Calculated properties

Calculations on a Zn atom (bonded to 4 O; 2.61 Å from the defect) at interstitial H (charge -1; as a hydroxyl; nearest metals Ga at 2.4 Å, Zn at 2.6 Å, In at 3.0 Å, Ga at 3.1 Å and Zn at 3.3 Å) in amorphous phase of In-Ga-Zn-O with 1:3:2 cation stoichiometry with r²SCAN (remark: not checked against measurements; a learned potential made the glass; metals trap two of the electrons, and in HSE06 such forms are almost never as stable as charge +1; includes a lasting rearrangement of the glass; without the cell's charged background, about 0.2 eV higher per unit of positive charge; with the core hole its sign may differ) yield an initial-state Zn 1s binding-energy shift (relative to its element's mean in the defect-free film) of 0.16 eV and an initial-state Zn 1s binding-energy shift (relative to the same atom without the defect) of 0.24 eV.
With RPBE//rev-vdW-DF2, we obtain for SiH4 adsorbed on Mo(110) with an Si precoverage of 10.7 nm⁻² (supercell area of 1.12 nm²) (remark: the same calculation in rev-vdW-DF2 missed its lab check on clean surfaces; an adsorbed state may be short-lived; it may split as it lands; it binds differently on the clean surface) a change in adsorption energy from the clean surface (positive if weaker) of 1.98 eV.
Calculations on the reaction Hf(NO3)4 → Hf(NO3)4* (between the inhibitors) at a full inhibitor layer of acetylacetone (enol) (bound by Hacac → C5H7O2* + ½ H2; 2.5 per nm²) on clean ruthenium (0001) surface (cell footprint 1.57 nm², gas pressure set to 10 Pa) with transition-state theory on optB88-vdW//r²SCAN+rVV10 (remark: not checked against measurements; from a constrained structure, not a true saddle; the adsorbed precursor is ionized, so this holds only at about one per cell; the inhibitors move aside, over an unknown barrier; the top may be a constrained point on the way into the layer; with estimated vibrations) yield a log10 of the rate constant of the reaction from the adsorbed state in s⁻¹ (250 °C) of 3.8.
With HSE06 on r²SCAN geometries, we obtain for an O atom (bonded to 4 In; 3.84 Å from the defect) at an O vacancy (charge 0; the missing O was bonded to 4 In; nearest metals In at 2.1 Å, In at 2.2 Å, In at 2.6 Å, In at 2.7 Å and Zn at 3.3 Å) in a-In-Zn-O (cation ratio In:Zn = 5:1) (remark: such values missed their lab check; a learned potential made the glass; the structure isn't a minimum in HSE06) a quadrupole coupling C_Q of ¹⁷O of -2.84 MHz.
With r²SCAN+rVV10, we obtain for bare Ir(111) following nitrogen adsorption, 3.9 × 10¹⁴ cm⁻² N added (0.76 nm² supercell) (remark: from a provisional projection) a mean N-Ir ICOHP (added N bonded to 3 Ir, in an hcp hollow) of -5.09 eV and a mean N-Ir bond order ICOBI (added N bonded to 3 Ir, in an hcp hollow) of 0.72.
Calculations on SiCH3* -> CH3* + Si* on NbSi2(10-12) with Si termination with rev-vdW-DF2 (remark: the surface itself rearranges) yield a C-Si distance in the transition state (breaking bond) of 2.63 Å, a magnitude of the transition state's imaginary frequency (rigid slab) of 110 cm-1, a net Bader charge on the adsorbate in the transition state of -0.44 e and a zero-point correction to the forward barrier of -0.06 eV.
Calculations on gaseous C3H6 (name: propene) with ωB97M-V without VV10//ωB97X-D3(BJ) yield a dipole moment of 0.40 D and a mean static electronic polarizability of 6.02 Å³.
With HSE06 on r²SCAN geometries, we obtain for the Frank partial of vacancy type in BAs (space group F-43m) (Burgers vector 1/3⟨111⟩, line along ⟨110⟩, fault plane (111), lowest core structure found, dipole array with cores 14 Å apart) (remark: this method missed its lab check) a highest filled level above the bulk valence band (over both cores, with a bulk gap of 1.84 eV) of 0.08 eV and a lowest empty level above the bulk valence band (over both cores, with a bulk gap of 1.84 eV) of 1.20 eV.
With PBE0-D3(BJ)//ωB97X-D3(BJ), we obtain for the process SiOCl(g) + e⁻ → SiCl(g) + O⁺(g) + 2e⁻ (remark: not checked against measurements) a thermochemical threshold energy at 0 K of 19.31 eV.
Calculations on Si-terminated hexagonal MoSi2(10-11) with one Mo atom 1.7 Å below the surface replaced by Ta with BEEF-vdW on rescaled rev-vdW-DF2 geometries (remark: the same calculation in rev-vdW-DF2 missed its lab check on pure metals) yield a substitution energy (Ta taken from solid Ta, Mo returned to solid Mo) of 0.00 eV and a segregation energy (from the like site 4.6 Å deep, negative if this site is favored) of -0.12 eV.
With r²SCAN, we obtain for an O atom (bonded to 1 In and 2 Zn; 3.30 Å from the defect) at an O vacancy (charge 0; the missing O was bonded to 1 In, 2 Ga and 1 Zn; nearest metals Ga at 1.6 Å, Ga at 1.7 Å, Zn at 1.8 Å, In at 2.8 Å and Ga at 3.2 Å) in amorphous In-Ga-Zn oxide (In:Ga:Zn = 1:3:6) (remark: such values missed their lab check; a learned potential made the glass; the sign means little, as η is near 1) a quadrupole coupling C_Q of ¹⁷O of -3.80 MHz and a field-gradient asymmetry η of 0.94.
With ωB97M-V//ωB97X-D3(BJ), we obtain for the gas-phase dissociation TeMe(CF3)⁺ → Te(CF3) + CH3⁺ (remark: not checked against measurements) a dissociation energy at 0 K of 3.44 eV.
Calculations on the gas-phase reaction TiEt(NMe2)3 → TiEt(NMe2)2 + NMe2 with a collision-limit estimate on PBE0-D3(BJ) (remark: not checked against measurements) yield a log10 of an upper bound on the high-pressure rate constant in s⁻¹ (200 °C) of -15.6, a log10 of an upper bound on the high-pressure rate constant in s⁻¹ (300 °C) of -9.4 and a log10 of an upper bound on the high-pressure rate constant in s⁻¹ (400 °C) of -5.0.
With r²SCAN, we obtain for Mg(Si)-Si(N) in beta-Si3N4 (space group P63/m) (charge +1, Cs symmetry, local vibrational mode: the only one, mostly of atoms other than the defect's Si, in a phonon gap) (remark: its lab check passed, but had no case like this) a harmonic wavenumber of 798 cm-1.
Calculations on Ru(EtCp)2 adsorbed on bare monoclinic ZrO2(-111) (0.75 intact molecules per nm²) with ωB97M-V//r²SCAN+rVV10 (remark: not checked against measurements) yield an adsorption energy (negative if bound) of -1.34 eV.
With HSE, we obtain for a C(S) center in tungstenite (WS2) (space group P63/mmc) (chemical potentials referenced to the elemental phases) (remark: not checked against measurements) a formation energy with Fermi level in mid gap of 3.67 eV, a most stable charge with Fermi level in mid gap of -1 e, a formation energy with Fermi level at valence band top (charge 0) of 3.85 eV and a formation energy with Fermi level at valence band top (charge -1) of 4.46 eV.
Calculations on the mean line of the regular O atoms inside the amorphous SiO2 in a stack of SiO2 on 4H-SiC(0001) and (000-1) (model 3) with HSE06 ΔSCF (remark: one small model of the interface) yield a core-level O 1s binding energy (from the valence band maximum of 4H-SiC, calibrated to one measured line) of 531.07 eV.
Calculations on the gas-phase electron-impact dissociative ionization e + AlH(NH2) → Al(NH2)⁺ + H + 2e with B2GP-PLYP-D3(BJ)//ωB97X-D3(BJ) (remark: not checked against measurements) yield a thermochemical threshold energy at 0 K of 10.08 eV.
With HISS, we obtain for S-decorated O vacancy near the interface of amorphous SiO2 on amorphous InGaZnO4 (interface model 2) (2.3 Å deep in a-InGaZnO4, measured from interface 1) (remark: one site in one model; the defect moves or rebonds away from this site; an unsure charge correction; a lower structure may be missing; includes a wider rearrangement of the stack; not checked against measurements) a binding energy (positive if bound) relative to a free S atom (charge +2 before and after) of 0.65 eV, a binding energy (positive if bound) relative to a free S atom (Fermi level at the VBM of amorphous InGaZnO4) of 0.65 eV and a binding energy (positive if bound) relative to a free S atom (Fermi level at mid-gap of amorphous InGaZnO4) of 0.65 eV.
With r²SCAN+rVV10, we obtain for antiparallel-stacked bilayer SnSe2 (AbC CbA) (P⊥ = 8 GPa, sites bottom → top, anions uppercase) (remark: not checked against measurements) an energy (enthalpy) relative to AbC AcB stacking of 578.09 meV per unit cell and an interlayer spacing between the facing atomic planes of 3.221 Å.
With rev-vdW-DF2, we obtain for N on Se's site in free-standing monolayer MoSSe (Janus 2H) (remark: not checked against measurements) a formation energy when neutral (from N2 gas and solid Se) of 1.20 eV.
With r²SCAN+rVV10, we obtain for the reaction C2H5O* + H2 → EtOH + H* at a full inhibitor layer of ethanol (bound by EtOH + OH* → C2H5O* + H2O; 5.6 per nm²) on Cu2O(100) with 5.6 bridging OH/nm² (model of native copper oxide) (surface cell area 1.43 nm²) a zero-point correction to the transition-state energy (relative to the separated reactants) of 0.11 eV.
With harmonic transition-state theory on rev-vdW-DF2, we obtain for decomposition of adsorbed CCC to adsorbed C2 and adsorbed atomic carbon on Co/Si-terminated CoSi(100) (remark: this method missed its lab check on barriers; the surface itself rearranges) a log10 of the backward rate constant in s⁻¹ (300 °C, per site at unit coverages) of 7.9.
With GGA-PBEsol, we obtain for the band of the bend of SiH bonded to Ru and three Si (the higher in wavenumber of 2 such; one mode per cell) at the reacting site after the step Si-H* + RuCp2 → Si-Ru(C5H5)* + CpH on Si(100)-(2×1) with the dangling bond of each dimer atom saturated by H (1.2 nm² surface cell) (remark: the product may have lower forms) a harmonic wavenumber of 715 cm-1.